DFT results

Formula; Symmetry; Theory; Magnetic moment [μB/atom]
BaZnSn; P63/mmc, No. 194; PBE; 0.0